Calculated properties

GGA-PBEsol run on KIrS2 in R3m, (11-20) surface, 9.2 Å film finished: ionization energy = 3.44 eV
r²SCAN run on Mg₂B in C2/m, #12, S substituting for B, 1-in-18 replacement finished: near-Fermi-level density of states (DOS, window half-width ≈ 0.4 eV) = 0.278 states/eV per atom
HSE run on PtAl₄Si in R-3m, #166, (10-10) face, slab thickness = 6.1 Å (remark: doubtful: it includes the strain energy of another functional's geometry) finished: surface energy γ = 1.27 J/m^2
HSE run on Hf₃C₂ in C2/m, #12 finished: near-Fermi-level density of states (DOS, window half-width ≈ 0.4 eV) = 0.366 states/eV per atom
HSE run on Ga4AlAsSb4 in Cm, (010) surface, 4.3 Å film finished: mean NN distance = 2.533 Å, slab thickness between the outermost nuclei = 2.883 Å, minimum nearest-neighbour distance = 2.401 Å
r²SCAN+D3(BJ)-ATM run on ZrNbSn in I4/mmm, (100) surface, 8.0 Å film finished: near-Fermi-level density of states (DOS, window half-width ≈ 0.2 eV) = 1.163 states/eV per atom
HSE run on La4RuSn in C2/c, Ca substituting for La (next to 8 La, 2 Ru and 2 Sn), 1 in 16 (remark: doubtful: the cells may differ in a second way, such as a distortion that only some of them made, so their differences needn't come from the stated change) finished: near-Fermi-level density of states (DOS, window half-width ≈ 0.4 eV) = 0.708 states/eV per atom
MGGAC run on W₃VS₄Te₄ in P3m1, #156 finished: spin polarization P close to the Fermi level = -28.07 %, maximum site-projected spin moment = 1.071 μB
DFT-LDA run on SiGe in C2/m, (001) surface, 20.1 Å film, hydrogen-capped (remark: doubtful: the cell's symmetry or starting geometry may have kept it from a lower structure) finished: ionization energy = 4.65 eV
HSE run on Sc2AsSb in P4/mmm, Se substituting for As, 1 in 8 finished: energy of substitution = -0.95 eV
PBEsol+DMFT run on cubic spinel cadmium indate, Cu substituting for In, 1-in-8 replacement finished: maximum PM-phase persistent d-shell moment = 1.623 μB, maximum short-time (τ = 0) d-shell moment = 1.704 μB
r²SCAN run on ScFe₄P₂ in P4₂/mnm, #136, (001) face, slab thickness = 3.5 Å finished: near-Fermi-level density of states (DOS, window half-width ≈ 0.2 eV) = 0.632 states/eV per atom, spin polarization P close to the Fermi level = -93.06 %, maximum site-projected spin moment = 2.804 μB
r²SCAN run on Nb₃V₂CN₄ in P3m1, #156, neutral Nb-on-vanadium antisite (next to 3 C and 3 N), vs. pure elements, 40 atoms/cell finished: defect formation enthalpy ΔH_f = -0.05 eV
TASK run on orthorhombic antimony trisulfide, Cu substituting for Sb (5-fold site), 1-in-16 replacement finished: total magnetic moment per cell = 1.993 μB, maximum site-projected spin moment = 0.534 μB
HISS run on Ba₂NiO₄ in I4/mmm, #139, (001) face, slab thickness = 12.9 Å finished: work function = 4.40 eV
r²SCAN run on In₅AlP₃As₃ in P1, #1 finished: lattice constant a = 4.186 Å, cell parameter along the b axis = 6.867 Å, cell parameter along the c axis = 11.08 Å
mBEEF run on Zn2PBr in I-42d finished: V/N = 24.3 A^3/atom
SevenNet-0 (machine-learned potential) run on ordered Ta₀.₈Nb₀.₂Mo in P4/mmm, #123, (110) face, slab thickness = 9.0 Å finished: surface energy γ = 2.55 J/m^2
GGA-PBEsol run on Cd3Hg2SeTe4 in R3m finished: elastic modulus C44 = 12.12 GPa, Poisson's ratio (Hill) = 0.353, v_L (polycrystal) = 3.042 km s⁻¹, v_t (polycrystal) = 1.450 km s⁻¹, elastic Debye temperature θ_D = 151.2 K
r²SCAN run on Ba₈Ga₃FeSe₄ in Cm, #8 finished: near-Fermi-level density of states (DOS, window half-width ≈ 0.4 eV) = 0.465 states/eV per atom, spin polarization P close to the Fermi level = 3.99 %, maximum site-projected spin moment = 2.991 μB, formation energy referenced to the Cmcm phases of Ba₂GaSe and Ba₂FeSe = -12.52 meV per atom
r²SCAN+rVV10 run on chromium diphosphide in C2/m, #12, (100) face, slab thickness = 10.6 Å finished: work function = 4.73 eV
HSE run on Hf2ZrNi2Si3 in C2/m finished: enthalpy of formation = -0.95 eV atom⁻¹
PET-OMAD-S (machine-learned potential) run on Sb₃AsTe₃ in C2/m, #12, neutral vacant Te site (site 1 of 3), vs. pure elements, 42 atoms/cell (remark: doubtful: it includes the strain energy of another functional's geometry) finished: defect formation enthalpy ΔH_f = 1.70 eV
r²SCAN run on MnPt4CoNi3 in Imm2 finished: near-Fermi-level density of states (DOS, window half-width ≈ 0.4 eV) = 0.870 states/eV per atom, spin polarization P close to the Fermi level = -38.85 %, maximum site-projected spin moment = 3.811 μB, formation energy referenced to the I4/mmm phases of MnPt₄Ni₄ and MnPt₄Co₄ = -2.913 meV per atom
GGA-PBEsol run on Mg₂LaNi₉ in R-3m, #166, neutral vacant Ni site (site 2 of 3), vs. pure elements, 36 atoms/cell finished: defect formation enthalpy ΔH_f = 0.57 eV
r²SCAN+rVV10 run on Zr₄Mo₄CN₇ in Pm, #6, neutral vacant Zr site (site 2 of 4), vs. pure elements, 32 atoms/cell finished: defect formation enthalpy ΔH_f = 2.81 eV
EV93 run on LaTlI in P-3m1 finished: calculated E_gap = 0.48 eV
r²SCAN run on ordered ZrS₁.₇₅Se₀.₂₅ in Cm, #8, 2D slab, N = 2 layers finished: ionization energy = 6.59 eV
r²SCAN+D3(BJ) run on 1T-titanium disulfide in P-3m1, #164, Cd substituting for Ti, 1-in-9 replacement finished: lattice constant a = 3.441 Å, cell parameter along the c axis = 5.588 Å, average distance from the dopant site to its 6 nearest neighbors = 2.608 Å, ΔV_atom/V_atom = 0.280 %
HSE run on Ta₃Mo in P2₁/m, #11, (010) face, slab thickness = 4.6 Å finished: near-Fermi-level density of states (DOS, window half-width ≈ 0.2 eV) = 0.861 states/eV per atom
MACE-MPA-0 (machine-learned potential) run on IrSn in P-3m1, #164, Fe substituting for Sn, 1-in-18 replacement finished: energy of substitution = 1.94 eV
r²SCAN run on KZn4P3 in R-3m, Se substituting for P (6-fold site), 1 in 12 finished: lattice constant a = 4.047 Å, cell parameter along the c axis = 34.30 Å, average distance from the dopant site to its 6 nearest neighbors = 2.709 Å, ΔV_atom/V_atom = 1.790 %